DFT results

- BaAg$_2$SiO$_3$Se (space group Cmm2, orthorhombic), -2% biaxial strain in the (100) plane: PET-MAD-S 1.6 (machine-learned potential) energy relative to the unstrained cell 4.220 meV/atom, mean in-plane stress, positive in tension -1.941 GPa
- Mn$_5$Si$_3$ (space group P6$_3$/mcm, hexagonal), -0.5% biaxial strain in the (0001) plane: revTPSS (remark: doubtful: the average over energy may be far from the value at the Fermi level itself, and can even change the other way) density of states within about 0.4 eV of the Fermi level 1.057 states/eV per atom